GaPSe4 (space group P-42c), Sn dopant on a Ga site (Sn_Ga), 1 out of 4 | evGW@r2SCAN | calculated gap between filled and empty levels: 1.065 eV
W4ZnMg3O16 (space group C2) | DFT-PBEsol | volume: 11.0 Å³/atom
CaCu2Bi2O4Se2 (space group I4/mmm), neutral Bi-on-Cu antisite, 33-atom cell | r2SCAN+D3(BJ) | mean outward shift of the defect site's first shell of neighbours: 0.193 Å | largest shift of a host atom: 0.340 Å
Mg2Ca6Sr (space group P4/mmm), neutral Sr vacancy (V_Sr), 36-atom host supercell, chemical potentials taken from the elemental phases | r2SCAN+SOC (remark: doubtful: it includes the strain energy of another functional's geometry) | formation energy: 2.16 eV
CsVSSe2 (space group P-1), (100) surface, 10.9 Å film | DFT-HSE06 (remark: doubtful: this k-mesh is coarse for a metal) | electron affinity: 4.01 eV
Al2Mn3B2 (space group Cmmm), neutral Mn vacancy (V_Mn) (6-fold site), 35-atom host supercell, chemical potentials taken from the elemental phases | rMS-RPBEl (remark: doubtful: it includes the strain energy of another functional's geometry) | formation energy: 1.17 eV
Ni4PdSc (space group F-43m), Zr dopant on a Sc site (Zr_Sc), 1 out of 4 | DFT-PBEsol | density of states within about 0.4 eV of the Fermi level: 1.236 states/eV per atom
Nb8Au (space group I4/mmm), (100) surface, 4.8 Å film | DFT-r2SCAN | surface energy: 2.75 J/m2